Computed values

* Mg3NiTi4O12 (R-3, #148), (3-2-12) face: r²SCAN surface energy 1.35 J/m2
* CaTb2S4 (I-42d, #122), (100) face: r²SCAN surface energy 0.81 J/m2